Calculated properties

compound; system; theory; remark; lowest maj.-spin Ta d-level centroid in the CB, E − E_VBM [eV]; lower edge of the lowest majority-spin Ta d band in the conduction band relative to the VBM [eV]; maximum energy of the lowest majority-spin Ta d-like conduction-band resonance above E_VBM [eV]; occupancy of the lowest majority-spin Ta d level in the conduction band [%]; Ta contribution to the lowest Ta d level in the conduction band, majority-spin channel [%]
heavily doped InGaZnO4 (R3m) in which 1.4×10²¹ tantalum atoms per cm³ replace 11.1% of the zinc atoms; crystal with Ga and Zn in separate layers, periodic array of neutral dopants, at the undoped r2SCAN lattice, site symmetry m, no spin-orbit coupling; r2SCAN; "not checked against measurements; another form is close in energy, and other methods may prefer it"; 3.48; 3.44; 3.52; 100; 71